Hf2Te3 (R-3), P_Te defect, 1 out of 18 / HSE06 hybrid DFT (remark: doubtful: it includes the strain energy of another functional's geometry) / ΔE_sub: -0.35 eV
FeAl2 (Fddd), Rh_Fe defect, 1 out of 16 / DFT (PBEsol) / ΔE_sub: -1.11 eV
MnP-type PtSi, Mo_Pt defect, 1 out of 16 / r2SCAN meta-GGA / ΔE_sub: 0.69 eV
Sr2Au4ZnAl3 (C222), Pt_Au defect (site 1 of 3), 1 out of 12 / SevenNet-l3i5 (machine-learned potential) / ΔE_sub: -0.78 eV